Computed values

crystal  symmetry  functional  zz component of the Y electric-field-gradient tensor in its principal axis system [×10²¹ V/m²]  EFG asymmetry (Y)  zz component of the Ga electric-field-gradient tensor in its principal axis system [×10²¹ V/m²]  EFG asymmetry (Ga)  magnitude of the Ga quadrupole coupling constant [MHz]  highest-frequency Ga NQR line [MHz]
Y2Ga2Al  Immm  r2SCAN  -0.65  0.82  -7.48  0.53  30.9  16.2